When Ca2HgO2(O2) [R-3m] is calculated with r2SCAN, the formation enthalpy is -1.97 eV atom⁻¹.
We ran r²SCAN+rVV10 on NbPdAs8 [P-31c] and found that its bulk modulus B_0 is 105 GPa.